1. ScCo6P4 in P-6m2, No. 187: DFT-PBE formation energy per atom -0.81 eV atom⁻¹
2. MgSnO2 in P2_1/m, No. 11: PBE+D3(BJ) formation energy per atom -1.88 eV atom⁻¹